Within PET-OMat-S (machine-learned potential), V2WC2 [R3m] is found to have a formation energy per atom of -0.38 eV atom⁻¹. Within rSCAN, MoB2 [P63/mmc] (remark: doubtful: it includes the strain energy of another functional's geometry) is found to have a formation energy per atom of -0.45 eV atom⁻¹. When MoB2 (hexagonal, P6/mmm) is measured, the formation enthalpy is -96.2 kJ/mol (298 K). HgZn3S2Te2 [R3m, #160] was studied in vdW-DF3-opt2, where its formation energy per atom equals -0.44 eV atom⁻¹. Within rVV10, Cu2SnCl6 [R-3, #148] is found to have a formation energy per atom of -0.89 eV atom⁻¹. Within SevenNet-l3i5 (machine-learned potential), CuSnAsSb [R3m, #160] is found to have a formation energy per atom of 0.08 eV atom⁻¹. LaAg4In [F-43m, #216] was studied in HSE06, where its formation energy per atom equals -0.31 eV atom⁻¹. MgCdZn3Te5 [R3m, #160] was studied in BLYP, where its formation energy per atom equals -0.61 eV atom⁻¹. Within optB88-vdW, ordered In0.8Ga0.2Sb [Imm2, #44] (remark: doubtful: it includes the strain energy of another functional's geometry) is found to have a formation energy per atom of -0.09 eV atom⁻¹. Na4BaAs2 [R-3m, #166] was studied in vdW-DF-cx, where its formation energy per atom equals -0.67 eV atom⁻¹. Sr2AlO4 [I4/mmm, #139] was studied in rMS-RPBEl, where its formation energy per atom equals -2.50 eV atom⁻¹. HfZrInAl [P4mm, #99] was studied in PBEsol, where its formation energy per atom equals -0.37 eV atom⁻¹. NbSe3S8 [C2, #5] was studied in rVV10, where its formation energy per atom equals -0.14 eV atom⁻¹. Within PBEsol, Fe2As2O7 [C2/m, #12] is found to have a formation energy per atom of -1.12 eV atom⁻¹. AgAu5Cd2 [I4/mmm] was studied in PET-MAD-S 1.6 (machine-learned potential), where its formation energy per atom equals -0.14 eV atom⁻¹. TiMo3S5Te3 [P3m1] was studied in rVV10, where its formation energy per atom equals -0.71 eV atom⁻¹. Within HSE06, ordered Mg0.25Hg0.75Te [P-43m, #215] is found to have a formation energy per atom of -0.46 eV atom⁻¹. Cs2Cd2SnTe4 [C2/m, #12] was studied in r2SCAN+SOC, where its formation energy per atom equals -0.79 eV atom⁻¹. Within RPA@r2SCAN, W2Al [P-3m1, #164] is found to have a formation energy per atom of 0.01 eV atom⁻¹. Sr2LuBiO6 [C2/m, #12] was studied in SevenNet-0 (machine-learned potential), where its formation energy per atom equals -2.50 eV atom⁻¹. In2GaAlAs4 [P-4m2, #115] was studied in r2SCAN+rVV10 (remark: doubtful: it includes the strain energy of another functional's geometry), where its formation energy per atom equals -0.42 eV atom⁻¹. Ru2PdSi2 [P4/mbm, #127] was studied in LDA, where its formation energy per atom equals -0.52 eV atom⁻¹. BaGa5 [P6/mmm] was studied in r2SCAN, where its formation energy per atom equals -0.29 eV atom⁻¹. W2CSi [Pmm2] was studied in LDA, where its formation energy per atom equals 0.05 eV atom⁻¹. Ca2PdO4 [Cmmm, #65] was studied in AM05, where its formation energy per atom equals -1.92 eV atom⁻¹.